First-principles data

With r²SCAN+rVV10, we obtain for the strontium platinum antimonide SrPtSb₂ (Cmcm) a ΔHf of -0.84 eV per atom. Calculations on the niobium copper silicide Nb₂CuSi₂ (P4/mbm) with r²SCAN yield a net spin moment of 0.00 μ_B/atom. Calculations on B20 cobalt monosilicide with G0W0@r²SCAN yield a τe at 2 eV (G₀W₀) of 7.6 fs, a G₀W₀ IMFP for 2 eV electrons of 2.5 nm, a G₀W₀ IMFP for 5 eV electrons of 2.1 nm, an inelastic lifetime τ of 2 eV holes in the G0W0 approximation of 3.6 fs and a G0W0 hole inelastic mean free path at 2 eV of 0.5 nm. Calculations on Mg5VO6 (C2/m) with r²SCAN yield a maximum local moment m_max of 2.21 μ_B, a spontaneous magnetization of 0.00 T and an energy advantage of parallel spin alignment over the best alternative arrangement of -5 meV per magnetic atom. Calculations on Ti6Si2B (P-62m) with r²SCAN yield a phonon-limited resistivity along the most conductive direction at 300 K of 13.04 μΩ cm. Calculations on Ca2ZrTiSi2O10 (P-1) with PBE0 yield a cell volume per atom of 12.1 A^3/atom. Calculations on Na3Ta12O31 (Pm) with r²SCAN, harmonic yield a lowest zone-center optical phonon frequency from r2SCAN (imaginary modes shown as negative) of -41 cm^-1, a r2SCAN maximum zone-center phonon frequency without the nonanalytic correction of 947 cm^-1, a lowest wavenumber of the cell-doubling phonons calculated with r2SCAN (negative if imaginary) of -176 cm^-1, a frequency of the leading phonon instability in r²SCAN (negative, 0 if no mode is unstable) of -176 cm^-1 and a max. phonon freq. (r2SCAN) of 1000 cm^-1. With r²SCAN, we obtain for ZrNiAl-type TbPdAl a r2SCAN square-wire resistivity ρ (w = 8 nm, T = 300 K, any SOC correction included) of 28.3 μΩ cm, an electron transport relaxation time τtr at 300 K (Drude model, r2SCAN, incl. any SOC correction) of 8.7 fs, a ρph(77 K) from Ziman's resistivity formula of 7.14 μΩ cm, an ωp (r2SCAN + SOC correction, if any) of 3.83 eV, a (1/ρ)(dρ/dT) of the phonon-limited resistivity at 300 K in r2SCAN with any SOC correction of 0.354 % per K and a r2SCAN electrical resistivity anisotropy ratio (max/min, including any SOC correction) of 2.59.